Calculated properties

MgPb2ZnTe4 (Pmm2); DFT (PBEsol) (remark: doubtful); mean clamped-ion dielectric constant: 9.341; polarization-averaged long-wavelength refractive index: 3.056
LiSr2AgP2 (P-6m2); SOGGA11 (remark: doubtful); mean clamped-ion dielectric constant: 10.05; polarization-averaged long-wavelength refractive index: 3.171
Cs3TaSe4 (I-42m); GAM; mean clamped-ion dielectric constant: 3.192; polarization-averaged long-wavelength refractive index: 1.787; refractive index difference ne − no: -0.007
CsMg4SbAs2 (No. 123); DFT (PBEsol) (remark: doubtful); mean clamped-ion dielectric constant: 8.202; polarization-averaged long-wavelength refractive index: 2.864
GaBr2I (No. 194); DFT (PBEsol) (remark: doubtful: it relaxed to a cell whose proportions differ from the given one's by over 8%); mean clamped-ion dielectric constant: 5.607; polarization-averaged long-wavelength refractive index: 2.368
CsLiHgTe2 (No. 119); DFT (PBEsol) (remark: doubtful); mean clamped-ion dielectric constant: 7.788; polarization-averaged long-wavelength refractive index: 2.791
TlNbF8 (No. 38); N12; mean clamped-ion dielectric constant: 2.866; polarization-averaged long-wavelength refractive index: 1.693
NaNCO (R3m), at 12 GPa; DFT-LDA; mean clamped-ion dielectric constant: 2.473; polarization-averaged long-wavelength refractive index: 1.573; refractive index difference ne − no: 0.277; frequency of the lowest Γ-point optical mode (negative values denote imaginary frequencies): 189.7 cm-1 [experiment: NaNCO (F5_1 type, R3m) at ambient pressure: refractive index = 1.389 (at 589 nm, in the basal plane)]
C6H4BClF3PO2 (No. 15); r²SCAN+D3(BJ)-ATM; mean clamped-ion dielectric constant: 2.528; polarization-averaged long-wavelength refractive index: 1.590
HgZn3S4 (No. 156), ε_biax = -1% in the (0001) plane; DFT (PBEsol) (remark: doubtful); mean clamped-ion dielectric constant: 7.061; polarization-averaged long-wavelength refractive index: 2.657
MgGa2SnN4 (No. 25); AK13 (remark: doubtful); mean clamped-ion dielectric constant: 5.600; polarization-averaged long-wavelength refractive index: 2.366
GaNbF8 (No. 65); N12; mean clamped-ion dielectric constant: 2.433; polarization-averaged long-wavelength refractive index: 1.560
InGa2Al3N6 (P3m1), -2.25% biaxial strain in the (0001) plane, other dimensions held; DFT (PBEsol) (remark: doubtful); mean clamped-ion dielectric constant: 5.484; polarization-averaged long-wavelength refractive index: 2.342
RbUO3Cl (P21/m), +2% uniaxial strain along [100]; SG4; mean clamped-ion dielectric constant: 3.509; polarization-averaged long-wavelength refractive index: 1.873
PbHg4SeTe4 (No. 44); DFT (PBEsol) (remark: doubtful); mean clamped-ion dielectric constant: 13.85; polarization-averaged long-wavelength refractive index: 3.722
Mg2Pb2SSe3 (No. 156); DFT (PBEsol); mean clamped-ion dielectric constant: 6.664; polarization-averaged long-wavelength refractive index: 2.581
CaPb2Te2Se (No. 71); AK13; mean clamped-ion dielectric constant: 11.15; polarization-averaged long-wavelength refractive index: 3.339
Ti2N2O (No. 36); DFT (PBEsol); mean clamped-ion dielectric constant: 6.027; polarization-averaged long-wavelength refractive index: 2.455
MgAgCl3 (No. 162); AK13; mean clamped-ion dielectric constant: 2.797; polarization-averaged long-wavelength refractive index: 1.672; refractive index difference ne − no: -0.061
ScPS2Se2 (No. 1); r2SCAN meta-GGA (remark: doubtful); mean clamped-ion dielectric constant: 6.422; polarization-averaged long-wavelength refractive index: 2.534
Cs3RbOI2 (No. 71); DFT (PBEsol) (remark: doubtful); mean clamped-ion dielectric constant: 3.137; polarization-averaged long-wavelength refractive index: 1.771
SrNiSO6 (No. 149); DFT (PBEsol) (remark: doubtful); mean clamped-ion dielectric constant: 6.574; polarization-averaged long-wavelength refractive index: 2.564
SrGeF6 (No. 166); SOGGA; mean clamped-ion dielectric constant: 2.340; polarization-averaged long-wavelength refractive index: 1.530; refractive index difference ne − no: 0.035
CsTlIn2ICl3 (No. 8); DFT (PBEsol); mean clamped-ion dielectric constant: 5.125; polarization-averaged long-wavelength refractive index: 2.264
Cs2HfO3 (No. 63); EV93; mean clamped-ion dielectric constant: 3.303; polarization-averaged long-wavelength refractive index: 1.817
Cs2Na2HgSb2 (No. 166); DFT (PBEsol) (remark: doubtful); mean clamped-ion dielectric constant: 6.120; polarization-averaged long-wavelength refractive index: 2.474
InYAl2N4 (No. 156), ε_biax = -3% in the (0001) plane; DFT (PBEsol) (remark: doubtful); mean clamped-ion dielectric constant: 6.418; polarization-averaged long-wavelength refractive index: 2.533
HgMg5Se4Te2 (P3m1); EV93 (remark: doubtful); mean clamped-ion dielectric constant: 5.428; polarization-averaged long-wavelength refractive index: 2.330
Ga2Si2S7 (No. 12); DFT (PBEsol) (remark: doubtful); mean clamped-ion dielectric constant: 7.864; polarization-averaged long-wavelength refractive index: 2.804
Rb2PbHfSe4 (No. 10); DFT (PBEsol) (remark: doubtful); mean clamped-ion dielectric constant: 8.139; polarization-averaged long-wavelength refractive index: 2.853
BeCdHgS3 (No. 156); DFT (PBEsol) (remark: doubtful); mean clamped-ion dielectric constant: 7.401; polarization-averaged long-wavelength refractive index: 2.720
Sb2InSe4Cl (No. 12); DFT (PBEsol) (remark: doubtful); mean clamped-ion dielectric constant: 13.49; polarization-averaged long-wavelength refractive index: 3.673